Simulation summary

unpassivated Mo(110) surface, reaction AlCl3 → AlCl2* + Cl* (dissociative adsorption), 1.12 nm² surface cell; RPBE//r2SCAN+rVV10 (remark: not checked against measurements; other bonds change too); reaction energy relative to the separated reactants: -2.31 eV
H_i defect in an MIM stack, Pt(111)/a-HfO<sub>2</sub>/Pt(111), 1.9 Å from the outermost atomic plane of the electrode at interface 1, 9.9×10¹³ cm⁻²; r2SCAN (remark: one site in one model; not checked against measurements); formation energy with the electron reservoir at the electrode Fermi level and H<sub>2</sub> molecules as the atomic reservoir: -0.86 eV
alpha-quartz SiO2 in P3221, Pd on Si's site, net spin 1 μB at charge +1 and 2 μB at charge 0; DD-r2SCAN (remark: the spin is unsure; a lower state was found; such values missed their lab check); relaxation energy in charge state +1, from the equilibrium geometry of charge state 0: 0.92 eV; Huang–Rhys S of the final charge state +1 after a vertical transition at the geometry of charge state 0: 23; effective phonon energy ħΩ in charge state +1, along the +1/0 configuration coordinate: 29 meV; relaxation energy in charge state 0, from the equilibrium geometry of charge state +1: 0.96 eV; Huang–Rhys S of the final charge state 0 after a vertical transition at the geometry of charge state +1: 22; effective phonon energy ħΩ in charge state 0, along the +1/0 configuration coordinate: 32 meV
bare Ge(100), with buckled dimers (p(2×2)), reaction HfCl4 → HfCl3* + Cl* (dissociative adsorption), 1.28 nm² surface cell; r2SCAN+rVV10 (remark: this method missed its lab check on barriers); activation energy from the adsorbed state: 0.18 eV; E<sub>TS</sub> relative to separated reactants: -0.93 eV; reverse activation energy: 0.01 eV
hexagonal cadmium selenide, As<sub>Se</sub>; r2SCAN+rVV10 with HSE06 band edges (remark: this method missed its lab check on levels); zero-phonon line energy E<sub>ZPL</sub> for capture of an electron by the defect with charge 0: 0.95 eV
unsupported 6-cation-layer (111) slab cleaved from ferroelectric o-HfO<sub>2</sub> (Pca21), without surface passivation, polar axis along [001]; r2SCAN+rVV10 (remark: the same calculation in HSE06 missed its lab check; the k-mesh can miss a band edge); bulk-based ionization potential (IP) of the positive polar face: 6.05 eV; ionisation energy from the bulk band edge (polarisation's negative face): 8.76 eV
tetragonal (P4mm) PbZr<sub>0.5</sub>Ti<sub>0.5</sub>O<sub>3</sub>(001) sandwiched between NiO<sub>2</sub>-terminated LaNiO<sub>3</sub>(001) electrodes under short-circuit conditions, 17 cation planes thick, ending in PbO, ordered alloy, cubic perovskite LaNiO3 strained to fit the film, abrupt single-domain model; PBEsol with a finer k-mesh on r2SCAN+rVV10 geometries (remark: the same calculation in HSE06 missed its lab check; the electrode is strained by up to 5.1%; sensitive to spin; carriers spilled into the film in r2SCAN+rVV10, so barriers and fields reflect a pinned band edge, not the interface); Φ<sub>n</sub> (P pointing away from the interface): 2.58 eV; electron barrier Φ<sub>e</sub> at the interface with positive bound polarization charge: 1.48 eV; p-type Schottky barrier with polarisation pointing away from the interface: -0.17 eV; depth of the valence-band maximum below the electrode Fermi level (P toward the interface): 0.93 eV
non-crystalline Al<sub>2</sub>O<sub>3</sub> with 7.2 surface OH groups per square nanometer, reaction O-H* + MoO2Br2 → O-MoO2Br* + HBr at a full inhibitor layer of bis(dimethylamino)dimethylsilane (bound by SiMe2(NMe2)2 + H* → SiC4H12N* + C2H7N; 1.8 per nm²), less one molecule per cell,, 1.11 nm² periodic slab, gas held at 10 Pa; transition-state theory on r2SCAN+rVV10 (remark: not checked against measurements; one patch of a glass that a learned potential made; the slab has a lower form; with estimated vibrations); Arrhenius activation energy referenced to the adsorbed state at 400 °C: 0.72 eV; log10 of the frequency factor for reaction of the adsorbed molecule in s⁻¹ at 400 °C: 13.2; log10 of the first-order rate constant for reaction of the adsorbed species, in s⁻¹, at 400 °C: 7.8; base-10 logarithm of the reverse rate coefficient in s⁻¹ at 400 °C: 9.2; activation energy from the local Arrhenius slope for gaseous product desorption at 400 °C: 0.32 eV; log₁₀ of the Arrhenius prefactor for desorption of the gaseous reaction product, in s⁻¹, at 400 °C: 14.8
aqueous cleavage of the Si-Si bond of Si(OH)-Si at a corner of a ten-atom cage cut from silicon and capped with H, as on a (111) face (a cluster model of silicon) by F⁻, 3 additional explicit water molecules, 1 M etchant, associative mechanism; ωB97M-V/C-PCM//B3LYP-D4 (remark: this method missed its lab check); free energy of activation ΔG<sub>act</sub> (25 °C, max. rise from reactants or any prior minimum): 57.5 kJ/mol; per-bond log10 TST rate (rate in s⁻¹) for 1 M etchant at T = 25 °C: 2.7
4H-SiC (P63mc) with B on 2.78% of the Si sites (1.3×10²¹ cm⁻³), periodic array of neutral dopants, site beside 4 C (hexagonal), at the undoped r2SCAN lattice, site symmetry 3m, no spin-orbit coupling; r2SCAN (remark: not checked against measurements; another form is close in energy, and other methods may prefer it); change in VBM energy due to doping, with the host atom cores as reference: 0.157 eV; Bloch spectral weight of the VB edge: 93 %; B contribution to the valence band maximum: 1.7 %; CBM energy of the doped crystal relative to the pristine CBM, after alignment at the host cores: 0.111 eV; unfolded weight at the conduction band edge E<sub>c</sub>: 99 %; boron character of the conduction band edge: 0.2 %
hexagonal ruthenium metal in P6<sub>3</sub>/mmc, no. 194, under hydrostatic tension; PBEsol; hydrostatic stress σ<sub>h</sub> (tension positive) at 0.8% average linear strain: 7.83 GPa; hydrostatic stress σ<sub>h</sub> (tension positive) at 2% average linear strain: 17.8 GPa; hydrostatic stress σ<sub>h</sub> (tension positive) at 4% average linear strain: 30.6 GPa; hydrostatic stress σ<sub>h</sub> (tension positive) at 6% average linear strain: 39.5 GPa; hydrostatic stress σ<sub>h</sub> (tension positive) at 8% average linear strain: 45.3 GPa
hydrolytic cleavage of the silicon–oxygen bond of the SiO<sub>2</sub> model compound SiF<sub>3</sub>-OSi(OH)F<sub>2</sub> by H2O in an aqueous medium, 3 additional explicit water molecules, pure water, associative mechanism; ωB97M-V/C-PCM//B3LYP-D4 (remark: this method missed its lab check; no saddle was found, so a constrained structure stands in for it; in ωB97M-V/SMD it lies below a neighboring minimum, so is no barrier from that side); Gibbs free energy change at 25 °C from the separated reactants to transition state 1 (Si-O bond-forming step): 14.3 kJ/mol
gas-phase dissociative electron attachment e⁻ + HfCp2Br2 → HfCp2Br + Br⁻; r2SCAN-D4//ωB97X-D3(BJ) (remark: not checked against measurements); thermochemical reaction threshold ΔE(0 K): 0.60 eV
pair of neutral Mo and Pt atoms in vacuum, lowest-energy state found, zero impact parameter, as a function of c.m. collision energy; scalar-relativistic ωB97M-V (remark: not checked against measurements); classical turning point at 300 eV: 0.959 Å; classical turning point at 1000 eV: 0.728 Å; classical turning point at 3000 eV: 0.533 Å
cubic trimolybdenum silicide in Pm-3n, no. 223, anti-site disordering, S<sub>LRO</sub> = 0.75, versus 1 for the ordered crystal and 0 for random site occupancy, static ions, orientational average; PBEsol + Kubo-Greenwood (remark: not checked against measurements); residual resistivity ρ<sub>0</sub>: 97.8 micro-ohm cm
polar orthorhombic (Pca21) ZrO2 with Al on 12.5% of the cation sites and F on 6.25% of the anion sites, stress-free, one quasi-random Zr28Al4O60F4 cell, lowest unconstrained path found for polarization reversal in 32 formula units; HSE06 on r2SCAN+rVV10 geometries (remark: not checked against measurements; the polar phase is strongly distorted; a more distorted form of the stress-free polar phase is lower); energy barrier to polarisation reversal, ΔE<sub>b</sub>: 28.7 meV per formula unit
perovskite-phase SrTiO<sub>3</sub> with Ba occupying 7 of the Sr sites in 8 formula units, SG R3m, 1 SQS cell, unstressed; r2SCAN+rVV10 (remark: not checked against measurements); oxygen character of the valence-band-edge states: 0.99; normalized projection of the CBM onto Ti atoms: 0.89; normalized projection of the CBM onto O atoms: 0.09
H<sub>2</sub>O + GeH<sub>2</sub>F(SiH<sub>3</sub>) reaction yielding H<sub>2</sub> + GeHF(OH)(SiH<sub>3</sub>) in water, undissociated solutes at 1 mol L⁻¹ in pure water, no explicit solvent molecules; ωB97M-V/SMD//B3LYP-D4 (remark: checked against only a few measurements); change in Gibbs energy on reaction at 25 °C: -20.1 kJ/mol; electronic energy of reaction: -5.7 kJ/mol
reactant complex of the gas-phase reaction Hf(CH3O)3Cp + SiH3OH → Hf(OSiH3)(CH3O)3 + CpH, singlet; second reactant: a molecular model of a lone silanol, in its smallest model; surface modeled: silica; ωB97X-D3(BJ); ΔS(298 K, 1 bar) relative to separated reactants: -206.4 J/(mol K); bond length d_O–Si of the additional bond between the two reacting species: 1.92 Å; Mayer bond order for the additional inter-reactant O-Si bond: 0.54; Hirshfeld partial charge summed over the first reactant's atoms: 0.09 e
HfZrO4 in P-1, Si on Zr's site, an ordered alloy; DD-RSH-CAM; lowest stable charge state: -2 e
polar orthorhombic (Pca21) ZrO<sub>2</sub> with Cr on 12.5% of the cation sites and compensating vacancies on 3.12% of the O sites, zero pressure, one Zr<sub>28</sub>Cr<sub>4</sub>O<sub>62</sub> SQS; r2SCAN; mean static relative permittivity at constant strain: 25.3; ε<sub>aa</sub>(0) at fixed strain, a being the long axis: 22.1; ε<sub>b</sub> at fixed strain (static): 25.6; static relative permittivity ε<sub>r</sub> along the polar c-axis at constant strain: 28.0
interstitial Cd in amorphous SiO<sub>2</sub>, net charge 0, mean of per-cell minimum-energy sites; r2SCAN (remark: a learned potential made the glass); Bader charge of Cd: 0.10 e; net spin moment: 0 μ_B
reduced-density amorphous InGaZnO<sub>4</sub> (ρ = 5.24 g cm⁻³), Zn atom (neighbours O at 1.94, 2.05 and 2.09 Å; H at 1.54 Å; nearest metal Ga at 2.70 Å; 1.54 Å from the defect) at an O vacancy holding one H (charge -1; as H on metal; the missing O was bonded to 2 In and 2 Zn; nearest metals In at 1.7 Å, Zn at 1.8 Å, In at 2.1 Å, Zn at 2.3 Å and Ga at 3.4 Å); HSE06 ΔSCF on r2SCAN geometries (remark: not checked against measurements; a learned potential made the glass; it may ionize in a larger cell; metals trap two of the electrons, and in HSE06 such forms are almost never as stable as charge +1; without the cell's charged background, about 0.2 eV higher per unit of positive charge); ΔBE(Zn 2p) relative to the Zn mean in the defect-free film: -0.63 eV
a free-standing (001) film of 4 cation layers cut from monoclinic (P21/c) ZrO2, with 2 H2O taken up on each face per 27 Å² cell; r2SCAN+rVV10 (remark: this method missed its lab check); E<sub>surf</sub> (mean of both faces, relative to the crystal and free H2O at 0 K): -0.1 J/m2; mean H<sub>2</sub>O uptake energy per molecule, relative to the adsorbate-free film (negative if downhill): -1.547 eV
gaseous GaHCl2⁻, doublet, anion of: dichlorohydridogallium; ωB97X-D3(BJ); Ga Hirshfeld charge: 0.02 e; H Hirshfeld charge: -0.19 e; partial charge per Cl atom (Hirshfeld): -0.42 e; Hirshfeld ρ<sub>s</sub>(Ga): 0.73; Hirshfeld ρ<sub>s</sub>(H): 0.11; Hirshfeld spin population on each Cl atom: 0.08
amorphous ternary oxide containing indium and gallium in a mole ratio of 2 to 1, O atom (bonded to 3 In and 1 Ga; 2.58 Å from the defect) at an O vacancy holding two H (charge 0; as two H on metals; the missing O was bonded to 3 In and 1 Ga; nearest metals Ga at 1.9 Å, In at 2.2 Å, In at 2.3 Å, In at 2.5 Å and In at 3.4 Å); HSE06 on r2SCAN geometries (remark: such values missed their lab check; a learned potential made the glass); ¹⁷O C_Q: -3.08 MHz
aqueous conversion of [Co(C6H5O7)(H2O)3]⁻ (octahedral, quartet, ligand bound by 1 alcohol OH and 2 carboxyl O, protonated at coordinated alcohol O) to [Co(C6H5O7)(H2O)2]⁻ (trigonal bipyramidal, quartet, ligand bound by 1 alcohol OH and 2 carboxyl O, protonated at coordinated alcohol O), balanced by liquid water; ligand, in any protonation state: citrate; ωB97M-V/SMD//B3LYP-D4 with no outer waters (remark: not checked against measurements); standard free energy change ΔG° at 25 °C: 19.4 kJ/mol
amorphous ternary oxide containing indium and zinc in a mole ratio of 2 to 1, O atom (bonded to 3 In and 1 Zn; 2.87 Å from the defect) at interstitial H (charge -1; as a hydroxyl; nearest metals In at 2.5 Å, Zn at 2.6 Å, In at 2.7 Å, In at 2.9 Å and In at 2.9 Å); r2SCAN (remark: not checked against measurements; a learned potential made the glass; it may ionize in a larger cell; metals trap two of the electrons, and in HSE06 such forms are almost never as stable as charge +1; includes a lasting rearrangement of the glass; without the cell's charged background, about 0.2 eV higher per unit of positive charge; with the core hole its sign may differ); initial-state contribution to the O 1s binding energy shift from the average over O atoms in the defect-free film: -0.03 eV; defect-induced initial-state shift in the O 1s binding energy of the same atom: 0.01 eV
P42/nmc-phase Hf<sub>0.25</sub>Zr<sub>0.75</sub>O<sub>2</sub> (tetragonal), zero pressure, one Zr<sub>24</sub>Hf<sub>8</sub>O<sub>64</sub> SQS; PBEsol (remark: the same calculation in r2SCAN+rVV10 missed its lab check); energy relative to the polar orthorhombic Pca2_1 phase: 38.2 meV per formula unit
the gas-phase dissociation SiF2(NMe2) → SiF2 + NMe2; PBE0-D3(BJ)//ωB97X-D3(BJ) (remark: not checked against measurements); bond dissociation energy at 0 K: 2.12 eV
ZnO (hexagonal, P63mc) with 6.25% S occupancy on the O site (2.6×10²¹ cm⁻³), periodic neutral impurities, r2SCAN lattice of the undoped host, spin-orbit coupling neglected; LAK on r2SCAN geometries (remark: not checked against measurements); number of free carriers per dopant atom in the host bands: 0.00
P/RuAl(100) (Al-terminated surface), P at its most stable site, 1.4 atoms/nm²; BEEF-vdW on rescaled rev-vdW-DF2 geometries (remark: the same calculation in rev-vdW-DF2 missed its lab check on pure metals); E<sub>ads</sub>(P) vs. PH<sub>3</sub>(g) − 3/2 H<sub>2</sub>(g) (exothermic if < 0): -1.37 eV